First-principles data

Task: estimate the r²SCAN molecular dynamics result for the recoil ejection of Cl from the surface of MoS2 monolayer with 2.9 added Cl atoms/nm² (outward normal impulse on the chlorine atom, bound to the surface via 2 molybdenum neighbors and recessed 4.29 Å from the highest atom, 1.40 nm² simulation cell at 0 K) (remark: not checked against measurements; it passes close to another atom; from the kinematics of one elastic head-on hit from behind, so not a sputtering threshold).
Answer: minimum He ion energy to give the threshold recoil 12.8 eV, minimum Ne ion energy to give the threshold recoil 5.04 eV, minimum Ar ion energy to give the threshold recoil 4.68 eV, minimum Kr ion energy to give the threshold recoil 5.58 eV, minimum Xe ion energy to give the threshold recoil 6.97 eV and minimum electron energy to give the threshold recoil 70.5 keV

Q: What does r²SCAN molecular dynamics give for the recoil ejection of O from the surface of bare wurtzite ZnO(10-10) (outward normal impulse on the oxygen atom, bound to the surface via 4 zinc neighbors and recessed 0.99 Å from the highest atom, 1.34 nm² simulation cell at 0 K) (remark: not checked against measurements; from the kinematics of one elastic head-on hit from behind, so not a sputtering threshold)?
A: The minimum He ion energy to give the threshold recoil is 12.2 eV, the minimum Ne ion energy to give the threshold recoil is 7.91 eV, the minimum Ar ion energy to give the threshold recoil is 9.56 eV, the minimum Kr ion energy to give the threshold recoil is 14.5 eV, the minimum Xe ion energy to give the threshold recoil is 20.2 eV and the minimum electron energy to give the threshold recoil is 54.1 keV.

Q: What does r²SCAN molecular dynamics give for the recoil ejection of Sn from the surface of bare (110) surface of rutile SnO2 (outward normal impulse on the tin atom, bound to the surface via 5 oxygen neighbors and recessed 1.59 Å from the highest atom, 1.29 nm² simulation cell at 0 K) (remark: not checked against measurements; from the kinematics of one elastic head-on hit from behind, so not a sputtering threshold)?
A: The minimum He ion energy to give the threshold recoil is 122 eV, the minimum Ne ion energy to give the threshold recoil is 31.1 eV, the minimum Ar ion energy to give the threshold recoil is 20.5 eV, the minimum Kr ion energy to give the threshold recoil is 15.9 eV, the minimum Xe ion energy to give the threshold recoil is 15.5 eV and the minimum electron energy to give the threshold recoil is 545 keV.

Task: estimate the r²SCAN molecular dynamics result for the recoil ejection of O from the surface of initially bare W(110), then modified (added O: 10.6 per nm²) (kick along the outward normal to the O atom, which has 3 O-W bonds to the surface and is outermost, 0.85 nm² cell at 0 K) (remark: this method missed its lab check on differences between elements' cohesive energies; from the kinematics of one elastic head-on hit from behind, so not a sputtering threshold).
Answer: minimum He ion energy to give the threshold recoil 11.4 eV, minimum Ne ion energy to give the threshold recoil 7.39 eV, minimum Ar ion energy to give the threshold recoil 8.93 eV, minimum Kr ion energy to give the threshold recoil 13.5 eV, minimum Xe ion energy to give the threshold recoil 18.8 eV and minimum electron energy to give the threshold recoil 50.7 keV

Task: estimate the r²SCAN molecular dynamics result for the recoil ejection of Al from the surface of hydroxylated alpha-Al2O3(0001) (15.3 bridging OH/nm²) (outward normal impulse on the aluminum atom, bound to the surface via 6 oxygen neighbors and recessed 1.76 Å from the highest atom, 1.37 nm² simulation cell at 0 K) (remark: not checked against measurements; may be off, as the trajectory didn't conserve energy well; it passes close to another atom; from the kinematics of one elastic head-on hit from behind, so not a sputtering threshold).
Answer: minimum He ion energy to give the threshold recoil 17.4 eV, minimum Ne ion energy to give the threshold recoil 7.99 eV, minimum Ar ion energy to give the threshold recoil 8.13 eV, minimum Kr ion energy to give the threshold recoil 10.6 eV, minimum Xe ion energy to give the threshold recoil 13.8 eV and minimum electron energy to give the threshold recoil 88.6 keV